First-principles data

r²SCAN run on AlN (space group P63mc), Si on Al's site at the I1 stacking fault on (0001), charge +1 (remark: not checked against measurements) finished: dopant segregation energy at the site closest to the fault plane, taken from the side of the polar fault with the lower dopant energy, negative values meaning segregation is favored = 0.066 eV, dopant segregation energy at the most favorable site near the fault, taken from the side of the polar fault with the lower dopant energy, negative values meaning segregation is favored = 0.005 eV
HSE06 run on sinoite (Si2N2O), B dopant on a Si site, charge +1, spin 1, about C1 symmetry, nucleus: N with 1 B at 1.63 Å and 2 Si at 1.82 Å, with the most spin finished: smallest-magnitude principal value of the ¹⁴N hyperfine tensor = -2.79 MHz, intermediate-magnitude principal value of the ¹⁴N hyperfine tensor = -3.45 MHz, largest-magnitude principal value of the ¹⁴N hyperfine tensor = 54.9 MHz, core contribution to A_iso(¹⁴N) = -19.5 MHz
r2SCAN+rVV10 run on Mg/Ti co-doped rocksalt AlN with 25% Mg and 25% Ti on the cation sites, zero pressure, one Al24Mg12Ti12N48 SQS finished: effective CN of N = 5.8, average length of bonds to N = 2.070 angstrom
r²SCAN run on monoclinic HfO2, Nb dopant on a Hf site, spin-polarized, total moment 1 μB at charge state 0 and 2 μB at charge state -1 (remark: from an extrapolated curve; such barriers missed their lab check, and real ones can be far lower) finished: electron capture barrier Eb (classical, CCD, initial charge state q = 0) = 0.00 eV
r2SCAN+rVV10 run on Si0.5Ge0.5(100)-(2×1), with one F on each dimer atom, etch step (*Si)2SiF2 + HF(g) → (*Si)SiF3 + *SiH (HF breaking the Si-Si back bond; once the site has reacted with 1 F2), at the Si that starts bonded to F at 1.59, F at 1.59, Si at 2.33 and Si at 2.34 Å, whose 2.34 Å bond breaks, 1.22 nm² cell (remark: this method missed its lab check on barriers; one random arrangement of the alloy) finished: forward barrier from the adsorbed state = 1.50 eV, TS energy relative to isolated reactants = 0.96 eV, reverse barrier = 2.27 eV
r2SCAN+rVV10 run on a single Ru adatom at a B step (with a triangular microfacet), with Mn in every third site of its edge, of Ru(0001) (remark: the program warned about an electronic state; functionals disagree on its spin; the added element's arrangement is assumed) finished: energy at the lower step edge relative to the terrace = -0.623 eV
r2SCAN-D4//ωB97X-D3(BJ) run on ion-pair production in the gas phase (e + InF3(C2H4) → C2H4⁺ + InF3⁻ + e) (remark: not checked against measurements) finished: thermochemical threshold Eth(0 K) = 8.41 eV
HSE06 run on ScAl7N8 (space group No. 8), P dopant on a N site, atomically ordered alloy, substitution at the 2a Wyckoff site, 4 neighbouring Al atoms, average site–Al distance 1.94 Å, atoms exchanged with the pure elements (remark: an unsure finite-size correction; not checked against measurements) finished: formation energy in the +6 charge state with the Fermi level at the valence band maximum = -1.70 eV